monoclinic Cl₂SeTl₄ (No. 9) was studied in r2SCAN+rVV10, where its theoretical density equals 7.61 g cm⁻³, its E_hull (compound itself excluded from the hull) equals 38 meV/atom and its cohesive energy per atom equals 2.95 eV/atom.

Within r2SCAN+rVV10, 3R-copper scandium oxide is found to have a theoretical density of 4.63 g cm⁻³, an E_hull (compound itself excluded from the hull) of 25 meV/atom and a cohesive energy per atom of 6.13 eV/atom.

hexagonal As₂NbSc (No. 194) was studied in r²SCAN, where its theoretical density equals 6.20 g cm⁻³, its E_hull (compound itself excluded from the hull) equals 89 meV/atom, its cohesive energy per atom equals 5.15 eV/atom and its DOS at E_F equals 0.08 per eV per atom.

Within r²SCAN, Li2Zr(CN2)3 (R-3c) is found to have a theoretical density of 2.70 g cm⁻³ and a cohesive energy per atom of 5.73 eV/atom.

Within r²SCAN, tetragonal Ga₇Sr (No. 123) is found to have a theoretical density of 5.62 g cm⁻³, a cohesive energy per atom of 2.80 eV/atom and a DOS at E_F of 0.404 per eV per atom.

cubic BeMnTi₂ (No. 225) was studied in r²SCAN, where its theoretical density equals 5.13 g cm⁻³, its E_hull (compound itself excluded from the hull) equals 22 meV/atom, its cohesive energy per atom equals 4.23 eV/atom and its DOS at E_F equals 0.49 per eV per atom.

orthorhombic Cl₂LiRb (No. 63) was studied in r2SCAN+rVV10, where its theoretical density equals 2.60 g cm⁻³, its E_hull (compound itself excluded from the hull) equals -2 meV/atom and its cohesive energy per atom equals 3.48 eV/atom.

orthorhombic B₄MoTi (No. 47) was studied in r²SCAN, where its theoretical density equals 6.03 g cm⁻³, its E_hull (compound itself excluded from the hull) equals 58 meV/atom, its cohesive energy per atom equals 6.55 eV/atom and its DOS at E_F equals 0.33 per eV per atom.

orthorhombic Ga₂Li (No. 71) was studied in r²SCAN, where its theoretical density equals 4.74 g cm⁻³, its cohesive energy per atom equals 2.68 eV/atom and its DOS at E_F equals 0.275 per eV per atom.

Within r²SCAN, CsZn4SnAs2 (P4/mmm) is found to have a theoretical density of 5.72 g cm⁻³, an E_hull (compound itself excluded from the hull) of 34 meV/atom, a cohesive energy per atom of 2.24 eV/atom and a DOS at E_F of 0.10 per eV per atom.

hexagonal CN₂Ti₃ (No. 194) was studied in r²SCAN, where its theoretical density equals 5.25 g cm⁻³, its E_hull (compound itself excluded from the hull) equals 46 meV/atom, its cohesive energy per atom equals 6.82 eV/atom and its DOS at E_F equals 0.20 per eV per atom.

Within r²SCAN, orthorhombic Ca₂CdNi (No. 63) is found to have a theoretical density of 4.28 g cm⁻³, an E_hull (compound itself excluded from the hull) of 161 meV/atom, a cohesive energy per atom of 2.56 eV/atom and a DOS at E_F of 0.67 per eV per atom.

tetragonal Au₂Lu₂Sn (No. 127) was studied in r²SCAN, where its theoretical density equals 12.85 g cm⁻³, its E_hull (compound itself excluded from the hull) equals 41 meV/atom, its cohesive energy per atom equals 4.58 eV/atom and its DOS at E_F equals 0.31 per eV per atom.

monoclinic AlKO₆Si₂ (No. 4) was studied in PBEsol, where its theoretical density equals 2.41 g cm⁻³. In experiments on AlKO6Si2 (leucite, I41/a), the density is 2.5 g/cm³ (specific gravity).

Within r2SCAN+rVV10, tetragonal Bi₄I₂Ru (No. 87) is found to have a theoretical density of 8.25 g cm⁻³ and a cohesive energy per atom of 3.05 eV/atom.

Within r2SCAN+rVV10, monoclinic Br₄CaHg (No. 12) is found to have a theoretical density of 5.05 g cm⁻³, an E_hull (compound itself excluded from the hull) of 21 meV/atom and a cohesive energy per atom of 2.88 eV/atom.

Within r2SCAN+rVV10, tetragonal AgI₂O₂Sr₂ (No. 139) is found to have a theoretical density of 5.53 g cm⁻³, an E_hull (compound itself excluded from the hull) of 61 meV/atom, a cohesive energy per atom of 4.09 eV/atom and a DOS at E_F of 0.11 per eV per atom.

orthorhombic B₃CdIr₄ (No. 47) was studied in r²SCAN, where its theoretical density equals 15.65 g cm⁻³, its E_hull (compound itself excluded from the hull) equals -4 meV/atom, its cohesive energy per atom equals 6.28 eV/atom and its DOS at E_F equals 0.27 per eV per atom.

Within r²SCAN, rhombohedral Ba₃Nd₂O₉Y₂ (No. 155) is found to have a theoretical density of 5.94 g cm⁻³ and an E_hull (compound itself excluded from the hull) of 13 meV/atom.

monoclinic La₄PaRu₂ (No. 15) was studied in r²SCAN, where its theoretical density equals 8.08 g cm⁻³, its cohesive energy per atom equals 5.32 eV/atom and its DOS at E_F equals 0.859 per eV per atom.

monoclinic BaS₂Sn (No. 9) was studied in r2SCAN+rVV10, where its theoretical density equals 4.51 g cm⁻³, its E_hull (compound itself excluded from the hull) equals 16 meV/atom and its cohesive energy per atom equals 4.48 eV/atom. When BaS2Sn (orthorhombic) is measured, the density is 4.586 g/cm³ (experimental).

ScRhSb (F-43m) was studied in PBEsol, where its theoretical density equals 7.37 g cm⁻³ and its DOS at E_F equals 0.92 per eV per atom.

Within r²SCAN, NaRhO2 (P63mc) is found to have a theoretical density of 5.99 g cm⁻³, an E_hull (compound itself excluded from the hull) of 36 meV/atom and a cohesive energy per atom of 4.36 eV/atom.

cubic beryllium selenide (BeSe) (No. 225) was studied in r²SCAN, where its theoretical density equals 4.91 g cm⁻³, its E_hull (compound itself excluded from the hull) equals 610 meV/atom and its cohesive energy per atom equals 3.49 eV/atom. In the lab, BeSe (F-43m) shows a cohesive energy of 725 kJ/mol (heats of formation). In the lab, BeSe (sphalerite, F-43m) shows a density of 4.315 g/cm³.

Within r2SCAN+rVV10, tetragonal I₂Li (No. 136) is found to have a theoretical density of 4.42 g cm⁻³, an E_hull (compound itself excluded from the hull) of 139 meV/atom, a cohesive energy per atom of 2.28 eV/atom and a DOS at E_F of 0.16 per eV per atom.

orthorhombic K₃MoNbO₇ (No. 36) was studied in r²SCAN, where its theoretical density equals 4.02 g cm⁻³, its E_hull (compound itself excluded from the hull) equals 71 meV/atom and its cohesive energy per atom equals 5.29 eV/atom.

Within r²SCAN, tetragonal BaC₄HgN₄S₄ (No. 82) is found to have a theoretical density of 3.32 g cm⁻³, an E_hull (compound itself excluded from the hull) of 246 meV/atom and a cohesive energy per atom of 4.73 eV/atom.

Within r²SCAN, NaZr2CO2 (P-3m1) is found to have a theoretical density of 5.49 g cm⁻³, an E_hull (compound itself excluded from the hull) of 1 meV/atom, a cohesive energy per atom of 6.54 eV/atom and a DOS at E_F of 0.16 per eV per atom.

Within r2SCAN+rVV10, rhombohedral sodium tantalate (NaTaO₃) (No. 161) is found to have a theoretical density of 7.14 g cm⁻³ and a cohesive energy per atom of 6.54 eV/atom. In experiments on NaTaO3 (perovskite type, Pnma), the density is 7.119 g/cm³ (X-ray cell volume).

Within r²SCAN, Li4TiAlB4 (R-3m) is found to have a theoretical density of 1.88 g cm⁻³, an E_hull (compound itself excluded from the hull) of 59 meV/atom, a cohesive energy per atom of 4.36 eV/atom and a DOS at E_F of 0.24 per eV per atom.

Within r2SCAN+rVV10, tetragonal Br₂ClK (No. 123) is found to have a theoretical density of 2.56 g cm⁻³ and a cohesive energy per atom of 2.38 eV/atom.

zinc-blende GaSb (F-43m) was studied in r²SCAN, where its theoretical density equals 5.52 g cm⁻³ and its cohesive energy per atom equals 2.93 eV/atom. Measurements on it find a density of 5.619 g/cm³ (sphalerite) and a cohesive energy of 138.6 kcal/mol, or 3.005 eV per atom.